Formula	Symmetry	Case	measured	Theory	Remark	Result
2H-molybdenum ditelluride	-	La incorporated on the Mo sublattice, 1 in 8	undoped MoTe2 (P63/mmc): band gap 1.0 eV (indirect, bulk)	DD-r2SCANH	doubtful: a hybrid seldom loses a moment, so this one has probably kept a false state from its start	calculated largest energy gap near the Fermi level 0.480 eV; calculated energy gap between occupied and unoccupied states 0.000 eV; total spin magnetic moment of the cell 0.000 Bohr magnetons; highest spin magnetic moment among all atomic sites 0.000 Bohr magnetons
In$_2$GaAl$_5$As$_8$	Pm	Zn incorporated on the Al sublattice (site 5 of 5), 1 in 10	-	r2SCAN	-	calculated largest energy gap near the Fermi level 1.203 eV; calculated energy gap between occupied and unoccupied states 0.000 eV